Computed values

Formula	Case	Functional	Remark	Distance between Si and its nearest B neighbour [Å]	Radial force constant of the shortest Si–B pair [eV/Å²]	Interatomic distance r_Si–B (2nd nearest B) [Å]	Radial Si–B force constant k_r (2nd closest neighbouring B atom) [eV/Å²]	Distance between Si and its nearest As neighbour [Å]	Radial force constant of the shortest Si–As pair [eV/Å²]
c-BAs	silicon interstitial (Si_i), uncharged	DFT-r2SCAN	its structure depends on the supercell's size	1.88	16.3	1.93	13.0	2.11	21.1